Calculated properties

We ran PBEsol on Ge2TeSe [Pm] (remark: doubtful: it includes the strain energy of another functional's geometry) and found that its formation energy referenced to the R3m phases of GeTe and GeSe is 21.10 meV per atom. When the tetragonal zircon VBiO4 (110) surface (7.7-Å-thick slab) is calculated with PBEsol, the VBM depth below vacuum is 7.5 eV. When the ordered Na0.5Li0.5Cl (11-20) surface [#166] (9.4-Å-thick slab) is calculated with PBE+D3(BJ), the theoretical energy band gap is 4.6 eV. We ran r2SCAN on Se substituting for As (site 2 of 3) in Ga5P2As3 [Cm] (1 in 9) (remark: doubtful: it includes the strain energy of another functional's geometry) and found that its energy of substitution is 0.6 eV. When a sheet of Sn3GeS4Se4 [P3m1] (2 layers) is calculated with HSE06@PBE (remark: doubtful), the CBM depth below vacuum is 5.7 eV. We ran PBE on the WGeSi (110) surface [#107] (9.2-Å-thick slab) and found that its average DOS within approximately ±0.2 eV of the Fermi level is 0.569 states/eV per atom. We ran PBEsol on Bi substituting for S in Li2S [Immm] (under +3.6% of biaxial strain in the (110) plane, 1 in 8) (remark: doubtful: the moment doesn't fit the electron count, so bands are partly filled on this k-mesh) and found that its total magnetization of the cell is 0.781 μB and its maximum site-projected spin moment is 0.348 μB. When Ta4Nb4C5P3 [Cm] is calculated with PBEsol, the mean atomic volume is 13 Å³ per atom. We ran MACE-MPA-0 (machine-learned potential) on the SnO2 (0001) surface [#154] (6.4-Å-thick slab) and found that its surface energy σ is 0.6 J m-2. When a 2D slab of ordered W0.5Mo0.5Te2 [#8] (thickness 1 layer) is calculated with optB88-vdW, the CBM depth below vacuum is 3.0 eV. We ran LDA on a sheet of 3R-MoSSe [R3m] (1 layer) (remark: doubtful) and found that its reciprocal of the direction-averaged inverse hole effective mass is 0.681 mₑ. When a neutral vacant yttrium site in AuCu3-type Pt3Y (32-site supercell) is calculated with PBEsol, the average DOS within approximately ±0.4 eV of the Fermi level is 0.729 states/eV per atom. When Ga3BAs4 [P-43m] is calculated with PBE, the mean atomic volume is 21 Å³ per atom. We ran PBE on NiCo2V3Si3 [#156] and found that its average DOS within approximately ±0.4 eV of the Fermi level is 0.583 states/eV per atom, its electron spin polarization in an energy window around EF is 11.45 % and its maximum site-projected spin moment is 0.339 μB. We ran PBE on Al6GaInB4As12 [#1] and found that its reciprocal of the direction-averaged inverse hole effective mass is 0.167 mₑ and its formation energy referenced to the Cm phases of GaAl3B2As6 and InAl3B2As6 is 1.126 meV per atom. Experimentally, undoped ZnS (4H, P63mc) has a band gap of 3.85 eV. When a neutral vacant sulfur site (site 1 of 2) in 4H-ZnS (32-site supercell) is calculated with revPBE, the theoretical maximum gap around the Fermi energy is 2.028 eV and the theoretical HOMO-LUMO energy gap ΔEHL is 2.028 eV. We ran LDA on the Ge2SiC (11-20) surface [#160] (3.5-Å-thick slab) and found that its surface energy σ is 0.9 J m-2. We ran TPSS on nitrogen-site germanium (next to 3 Al and 1 In) in Al3InSc2N6 [#157] (1 out of 18) and found that its theoretical maximum gap around the Fermi energy is 1.109 eV and its theoretical HOMO-LUMO energy gap ΔEHL is 0.000 eV. When the (100) surface of Cs2S3 [Cmc21] (7.6 Å film) is calculated with LDA, the CBM depth below vacuum is 2.7 eV. When the chalcopyrite GaAgS2 (110) surface [#122] (18.0-Å-thick slab) is calculated with PBE0@PBE, the CBM depth below vacuum is 3.8 eV. When a sheet of SnBiSbTe4 [C2/m] (2 layers) is calculated with r2SCAN+rVV10, the CBM depth below vacuum is 4.3 eV. When the (100) surface of D023 HfAl3 [I4/mmm] (6.0 Å film) is calculated with PBE, the average DOS within approximately ±0.2 eV of the Fermi level is 0.671 states/eV per atom. We ran PBEsol on MgBa2 [#140] and found that its mean atomic volume is 48 Å³ per atom. We ran PBE on a neutral silicon-on-germanium antisite defect (site 8 of 11) in Ge11Si [#156] (Si-rich limit, 48-atom supercell) and found that its formation energy E_f is 0.1 eV. When N substituting for C (6-fold site) in Sc4C3 [R-3m] (16.7% N) is calculated with PBEsol0 (remark: doubtful: the moment doesn't fit the electron count, so bands are partly filled on this k-mesh), the theoretical HOMO-LUMO energy gap ΔEHL is 0.000 eV, the total magnetization of the cell is 0.625 μB and the maximum site-projected spin moment is 0.082 μB. When the CuNi2 (11-20) surface [#164] (6.3-Å-thick slab) is calculated with PBE, the surface energy σ is 2.0 J m-2. We ran PBEsol on the c-BP (110) surface (16.1-Å-thick slab) and found that its CBM depth below vacuum is 5.2 eV. We ran PET-OMat-S (machine-learned potential) on Al2In2AuCo [#166] and found that its single-crystal elastic constant C44 is 37.87 GPa. When P substituting for S in GeSb2STe3 [R3m] (1 in 4) is calculated with rev-vdW-DF2, the a is 4.149 angstrom, the length of lattice vector c is 40.17 angstrom, the doped-site bond distance d_avg, averaged over the 6 nearest neighbours is 2.840 angstrom and the per-atom volume change ΔV/V0 is -1.147 %. We ran PBE on sulfur-site phosphorus in ordered Cs0.5Li1.5S [#164] (1 out of 12) and found that its energy of substitution is 3.3 eV. We ran PBEsol on CuCo [#123] and found that its magnetic moment per atom is 0.9 μB/atom. We ran PBEsol on a neutral Si vacancy in α-quartz SiO2 [P3121] (27-atom cell, Si-rich) and found that its formation energy E_f is 16.3 eV.